Computed values

Within r2SCAN, substitutional Sn on the Al site in calcite-type AlBO3 (1/8 substitution) is found to have a net spin magnetic moment per cell of 1 μ_B and a maximum spin magnetic moment on a single atom of 0.426 μ_B. Within PBE, trigonal IrRh2Al3 (P-3m1) is found to have a ρ of 9.753 g cm⁻³, a mean distance to the closest neighbouring atom of 2.601 Å, a cell length a of 4.251 Å, a unit cell dimension c of 5.210 Å, a mean bond length at the Ir site for 8-fold coordination of 2.605 Å and a mean bond length at the Rh site for 8-fold coordination of 2.604 Å. A (110) film of MnGa (about 9 Å thick ({100} on the underlying cubic axes), with Pt for the outermost Ga) was studied in revPBE, where its DOS within ~0.2 eV of EF equals 0.633 states/eV per atom, its spin polarization around the Fermi energy equals -19.97 % and its maximum spin magnetic moment on a single atom equals 3.583 μ_B. Within PBE, the (110) surface of SnSiO4 (I41/amd) (9.3 Å film) is found to have an E_vac − E_CBM of 6.2 eV. monoclinic ordered Hf0.25Zr0.25Ti0.5O2 (P2) was studied in SCAN (remark: doubtful: it includes the strain energy of another functional's geometry), where its ZrTiO4–HfTiO4 mixing energy (P2/c endmembers as reference) equals -0.065 meV per atom. trigonal MgBe2As2(11-20) (P-3m1) (7.5 Å thick) was studied in PET-OMAD-S (machine-learned potential), where its E_surf equals 0.8 J/m². Within PBE+D3(BJ), an isolated sheet of monoclinic TaWSe4 (C2/m) (2 layers thick) is found to have a mean distance to the closest neighbouring atom of 2.553 Å, a z_max − z_min of the atomic positions of 9.758 Å and an average interlayer spacing of 6.334 Å. Within revPBE, tetragonal InBi(001) (P4/nmm) (4.9 Å thick) is found to have a vacuum work function of 4.4 eV.